When an O atom (bonded to 2 Ga and 1 Zn at 1.82 to 2.08 Å) in amorphous oxide with a metal composition of In:Ga:Zn = 1:4:1 (sample 8, generated by quenching, no defect introduced) is calculated with HSE06 on r2SCAN geometries (remark: such values missed their lab check; a learned potential made the glass; the sign means little, as η is near 1), the ¹⁷O quadrupolar coupling constant C_Q is 3.95 MHz.
When the gas-phase formation of Mo(CH3O)2Cl3 and HCl from Mo(CH3O)Cl4 and CH3OH by protonolysis is calculated with transition-state theory with Eckart tunneling on r2SCAN-D4//ωB97X-D3(BJ) (remark: the same calculation in ωB97M-V missed its lab check on rates; overstated, as the saddle lies below the reactants), the log10(k_∞/cm³ molecule⁻¹ s⁻¹) at 100 °C is -11.8, the log10(k_∞/cm³ molecule⁻¹ s⁻¹) at 200 °C is -12.5, the log10(k_∞/cm³ molecule⁻¹ s⁻¹) at 300 °C is -12.9 and the log10(k_∞/cm³ molecule⁻¹ s⁻¹) at 400 °C is -13.1.
When a Zn atom (neighbours O at 2.00, 2.01, 2.13 and 2.32 Å; H at 1.74 Å; nearest metal In at 3.11 Å; 1.74 Å from the defect) at an O vacancy with one H 3.3 Å away (charge -1; as H on metal; the missing O was bonded to 3 In and 1 Zn; the metals nearest to the vacant site are In at 1.8 Å, In at 1.9 Å, In at 2.0 Å, In at 3.4 Å and In at 3.5 Å) in amorphous In-Zn oxide (In:Zn = 2:1) is calculated with r2SCAN ΔSCF (remark: not checked against measurements; a learned potential made the glass; metals trap two of the electrons, and in HSE06 such forms are almost never as stable as charge +1; without the cell's charged background, about 0.2 eV higher per unit of positive charge), the Zn 2p core-level shift (CLS) from the mean Zn binding energy in the pristine film is 0.24 eV.
When the reaction Sc(Me-amd)3* → Sc(Me-amd)2* + Me-amd* on Al/Sc-terminated Al3Sc(111) precovered with 6.9 H per nm² (2.03 nm² cell, Me-amd: N,N'-dimethylacetamidinate) is calculated with RPBE//rev-vdW-DF2 (remark: the layer rearranges into a higher form than its reference, and a lower one may exist; the search may have missed a lower arrangement of the layer), the transition-state energy referenced to the vapor-phase reactant is 1.11 eV.
We ran r2SCAN + T-matrix on Br substituting for C in 4H-SiC (4H host, defect with net charge +3 on the hexagonal carbon lattice site) (remark: not checked against measurements; the defect's scattering is probably a little low; a charged defect's resonance can depend on the cell's size) and found that its lowest frequency of resonant phonon scattering, identified from phase shifts, sharp or broad is 5.1 THz.
We ran RPBE on a single molybdenum adatom at an A-type step, with its square microfacet, on Os(0001) (remark: the same calculation in r2SCAN+rVV10 missed its lab check on metal adatoms) and found that its adatom adsorption energy at the lower step edge, referenced to the isolated atom (negative if bound) is -6.074 eV.
When ZnSe (F-43m) at a substitutional Na doping level of 3.4×10²⁰ cm⁻³ (Zn-site dopant fraction x = 1.56%) (periodic dopants in the neutral charge state, lattice vectors of the r2SCAN-relaxed undoped host, spin-orbit effects omitted) is calculated with TASK on r2SCAN geometries (remark: the same calculation in HSE06 missed its lab check), the calculated ΔE_g (undoped host, same hole density, jellium background) is 0.012 eV, the shift of the absorption edge to higher energy in the dopant-free host with the same number of holes in jellium is 0.184 eV, the conductivity effective mass of the undoped host with an equal hole concentration in jellium is 0.682 m0 and the unscreened plasma energy of the pristine host with as many holes and a uniform compensating background charge is 0.833 eV.
When a vacant O site with 2 N occupying 2 adjacent O sites, near the amorphous Al2O3/amorphous SiO2 interface (d_int = 0.6 Å (in a-Al2O3, from interface #1)) is calculated with HISS (remark: one site in one model; involves a charge at which two N have bonded as N2 or its anion; the defect moves or rebonds away from this site; includes a wider rearrangement of the stack; an unsure charge correction; the same calculation in HSE06 missed its lab check), the (+3/0) charge transition level above the a-Al2O3 VBM is 2.34 eV.
When the reactant complex of the gas-phase oxidative addition Cu(hfac) + CH3OH → CuH(CH3O)(hfac) (singlet; hfac: hexafluoroacetylacetonate) is calculated with r2SCAN-D4//ωB97X-D3(BJ) (remark: not checked against measurements), the H(298 K) − ΣH(free reactants, 298 K) is -100.5 kJ mol⁻¹.
We ran LAK on r2SCAN geometries on an O atom (of a hydroxyl; neighbours In at 2.19 Å (which has 6 O), In at 2.34 Å (6 O), In at 2.49 Å (6 O); H at 0.979 Å; 0.98 Å from the defect) at interstitial H (charge +1; as a hydroxyl; nearest metals In at 2.5 Å, In at 2.7 Å, In at 2.7 Å, In at 2.8 Å and In at 2.9 Å) in amorphous In-Ga mixed oxide with a molar In-to-Ga ratio of 2:1 (remark: such values missed their lab check; a learned potential made the glass) and found that its ¹⁷O quadrupolar coupling constant C_Q is -4.96 MHz and its EFG tensor asymmetry is 0.49.
When CH3C(CH2)CH3* → CH3C(CH2)CH2* + H* on θ-CuAl2(101) (Al/Cu-terminated) is calculated with optB88-vdW//rev-vdW-DF2 (remark: not checked against measurements; the surface itself rearranges), the Δ_rE for separately adsorbed species is 0.02 eV.
We ran r2SCAN+rVV10//rev-vdW-DF2 on the reaction SiH3N(CH3)2* → SiH2N(CH3)2* + H* on Co/Si-terminated CoSi(100) precovered with 3.2 Me-amd per nm² (1.56 nm² cell, Me-amd: N,N'-dimethylacetamidinate) (remark: the same calculation in rev-vdW-DF2 missed its lab check on clean surfaces' barriers; it may split as it lands; the layer has a lower arrangement that the search missed; the slab's lower magnetic state isn't used) and found that its energy barrier for the surface reaction from the adsorbed initial state is 0.27 eV.
When adsorbed cyclic C(CH2CH3)CH2CH2CH2CH2 on the CoSi2(110) surface exposing both Co and Si is calculated with r2SCAN+rVV10//rev-vdW-DF2 (remark: the same calculation in rev-vdW-DF2 missed its lab check), the energy of formation from CH4(g) and H2(g) is 5.22 eV.
When Pd in place of one Zr atom 1.1 Å below the Si-terminated ZrSi2(021) surface (axes c < a < b) is calculated with BEEF-vdW on rescaled rev-vdW-DF2 geometries (remark: the same calculation in rev-vdW-DF2 missed its lab check on pure metals), the Pd_Zr defect formation energy with chemical potentials from solid Pd and solid Zr is 1.68 eV and the segregation energy ΔE_seg referenced to a like site 4.6 Å beneath the surface (negative values favour this site) is -1.29 eV.
We ran ωB97M-V/SMD//B3LYP-D4 on the intermediate in the aqueous cleavage of the Si-H bond of Si(SiH3)2(OH)-H (a cluster model of silicon) by NH2O⁻ (3 further explicit waters, etchant at 1 mol/L, associative path; at this point: adduct) and found that its Wiberg bond index of the Si–H bond to the leaving group is 0.88, its charge of the central Si in Knizia's intrinsic atomic orbital scheme is 0.74 e and its IAO partial charge of the leaving hydrogen atom is -0.18 e.
We ran ωB97X-D3(BJ) on gaseous WF6(thf)⁺ (doublet, in loosely held pieces, cation of: hexafluoro(tetrahydrofuran)tungsten) and found that its ZPVE is 3.543 eV.
We ran PBEsol on an SnS-type monolayer of SnSiSeTe (Si and Se above, Sn and Te below) (in a form with the polar displacement turned along the zigzag axis, on the polar form's lattice) (remark: not checked against measurements; the gap closes away from the polar form, so it's sensitive to the k-mesh) and found that its energy difference ΔE relative to the polar phase is 247.45 meV per 4-atom cell.
When CHOH adsorbed on Ir(211) precovered with 9.1 CO per nm² (1.09 nm² cell) is calculated with RPBE//rev-vdW-DF2 (remark: the same calculation in rev-vdW-DF2 missed its lab check on clean surfaces), the formation energy (gas-phase references: CH4, H2O, H2) is 2.44 eV and the adsorption energy difference from the bare surface (positive if weaker) is 1.35 eV.
When a shorted thin-film capacitor of wurtzite-structured Al0.67Sc0.33N(0001) with Ti-terminated TiN(111) as top and bottom electrodes (8 cation monolayers, minority cation in zigzag chains, rock-salt TiN adapted to the film's in-plane lattice, sharp single-domain model, top contact with its interfacial metal plane replaced by Nb, polarization pointing from the top interface toward the bottom) is calculated with PBEsol with a finer k-mesh on r2SCAN+rVV10 geometries (remark: the same calculation in HSE06 missed its lab check; the electrode is strained by up to 5.6%), the Schottky barrier for electrons Φ_Bn (P away from the contact) is 0.55 eV, the electron Schottky barrier height with polarization pointing toward the interface is 1.48 eV, the hole Schottky barrier height with polarization pointing away from the interface is 2.36 eV and the Φ_p (P pointing toward the interface) is 1.42 eV.
When interstitial O near the interface of amorphous HfO2 on monolayer MoS2 (0.4 Å into the monolayer MoS2 from interface 1, bonded to 3 Hf at charge +1, bonded to 3 Hf at charge -2) is calculated with HSE06+D3(BJ) (remark: one site in one model; one charge is only metastable; the glass itself may hold the carrier; includes a wider rearrangement of the stack; the defect moves or rebonds away from this site; not converged with the cell's size; its depth differs with its charge; this method missed its lab check), the CTL (+1/0) referenced to the VBM of single-layer MoS2 is -0.60 eV, the (+1/0) transition level below the conduction band minimum of monolayer MoS2 is 2.72 eV, the (+1/0) charge transition level above the a-HfO2 VBM is 0.23 eV and the trap level (+1/0) below E_C of a-HfO2 is 5.32 eV.
When Al-substituted diamond (Fd-3m, Al/(Al+C) = 0.781%, Al content 1.4×10²¹ cm⁻³) (periodic dopants in the neutral charge state, lattice vectors of the r2SCAN-relaxed undoped host, spin-orbit effects omitted) is calculated with r2SCAN (remark: not checked against measurements; its carriers are neither clearly free nor bound; the valence band edge is ill-defined), the calculated center of gravity of the majority-spin in-gap impurity band relative to the valence-band maximum is 0.11 eV, the calculated lower edge of the majority-spin in-gap impurity band relative to the VBM is -0.06 eV, the calculated energy from the top of the valence band to the top of the majority-spin impurity band within the bandgap is 0.38 eV, the fractional occupation of the majority-spin impurity band in the band gap is 95 %, the dopant (Al) contribution to the spin-majority defect band in the gap is 11 % and the percentage of the dopant-induced majority-spin band in the gap residing on the atoms next to aluminum is 29 %.
We ran DD-r2SCAN on interstitial C in zinc-blende GaAs in F-43m (net spin 1 μB at charge +1 and 2 μB at charge 0, in a metastable form at charge +1) (remark: the spin is unsure; such values missed their lab check) and found that its E_rel (q = +1, from the q = 0 geometry) is 0.12 eV, its HR factor, q = +1, starting at the q = 0 geometry is 6.0, its effective phonon energy at charge +1, +1/0 configuration coordinate is 20 meV, its E_rel (q = 0, from the q = +1 geometry) is 0.15 eV, its HR factor, q = 0, starting at the q = +1 geometry is 6.5 and its effective phonon energy at charge 0, +1/0 configuration coordinate is 22 meV.
When F⁻ attack on the Si-Si bond of SiH3-SiH3 in aqueous solution (silicon cluster model) (with 2 extra explicit water molecules and 1 M etchant, via an associative route) is calculated with ωB97M-V/C-PCM//B3LYP-D4 (remark: this method missed its lab check; no saddle was found, so a constrained structure stands in for it), the TS3 free energy referenced to the free reactants (Si-O bond making, 25 °C) is 67.0 kJ mol⁻¹.
We ran ωB97M-V//r2SCAN+rVV10 on the reaction Al(acnac)2* + F* + Hacnac(g) → Al(acnac)3* + HF(g) (acnac = 4-iminopent-2-en-2-olate) at a top Al atom (originally bonded to 3 O and 3 F) on F-terminated α-Al2O3(0001) (15.3 F/nm²) (1.37 nm² surface cell) (remark: not checked against measurements; a state may be metastable; crowded by its periodic images) and found that its reaction energy for uptake of the ligand is 0.83 eV.